First-principles data

ωB97M-V/SMD//B3LYP-D4 gives the first transition state in the aqueous oxidation of the Si-Si bond of Si(BH3⁻)(SiH3)(OH)-SiH3 (a cluster model of silicon with boron) by HO2⁻ (3 further explicit waters, etchant at 1 mol/L, multistep oxidation; at this point: Si-O forms) (remark: continuum solvation is poor at so high a charge) a WBI of the Si–Si bond to the leaving group of 0.93, an IAO partial charge of the central Si of 0.64 e and a leaving Si atom charge (IAO) of 0.37 e. B3LYP-D4/C-PCM with 12 explicit outer waters predicts that the [Ca(C2H4NO2)(H2O)5]⁺ cation in water (pentagonal bipyramidal, singlet, ligand bound by 2 carboxyl O; ligand, in any protonation state: glycinate) has a mean calcium–carboxyl oxygen bond length of 2.498 angstrom, a d_avg(Ca–OH₂) of 2.424 angstrom, a number of solute–H···OH₂ hydrogen bonds to the outer waters of 10 and a number of H-bonds accepted by the solute from the outer waters of 7.